DFT results

- an O vacancy near the interface of HfSiO4 on Si(001), 2.7 Å into the amorphous HfSiO4 from interface 1, the upper (001) face of Si against HfSiO4, total charge 0, reaction: the O vacancy + H2 → 2 H on its cations: HSE06 hybrid DFT (remark: one path at one site in one model; an end point may not be fully relaxed; more than one step, with one saddle converged; the path dips below its end; the end differs between HSE06 and r2SCAN; not checked against measurements) reverse reaction barrier 1.46 eV
- unsaturated bond on a Ga atom bonded to three N atoms, close to the interface of HfO2 on GaN(0001), 0.7 Å into the GaN from interface 1, the Ga face, (0001), of GaN against HfO2, total charge 0, reaction: Ga• + H2O → Ga-OH + H: r2SCAN+rVV10 (remark: one path at one site in one model; the end was held apart, and is no minimum; the released atom ends up bonded, not free; a doubtful saddle; no saddle lies above both ends; not checked against measurements) reverse reaction barrier 0.00 eV
- uncovered amorphous InGaZnO4 surface, etch step *In + *OH + HCl(g) → *In-Cl + H2O(g) (HCl turning OH into H2O, with its Cl going to In; once the site has reacted with 1 HCl), 1.16 nm² supercell: r2SCAN+rVV10 (remark: not checked against measurements; one patch of a glass that a learned potential made; other bonds change too; the path doesn't form the gaseous product; the reference surface relaxed to a lower form) reverse activation energy from the adsorbed products 1.15 eV
- Si(111), with one Br on each top Si atom, etch step (*Si)3SiBr + HF(g) → (*Si)2SiBrF + *SiH (HF breaking the Si-Si back bond), 1.15 nm² cell: r2SCAN+rVV10 (remark: this method missed its lab check on barriers; a higher saddle may lie on the way; other bonds change too; the product probably lies well above its usual form) reverse barrier height 1.58 eV